First-principles data

compound	symmetry	theory	mean distance from the Ru site to its 10 nearest neighbours [Å]
PtRuGeSi	Pm	r²SCAN	2.679
PtRu₂NiGe₄	Pm	r²SCAN	2.694